[HSE06 hybrid DFT] monoclinic FrTa(PO₄)₂ [C2/m]: calculated least direct gap = 5.20 eV, calculated band gap with spin-orbit coupling = 4.97 eV, calculated least direct gap with spin-orbit coupling = 5.10 eV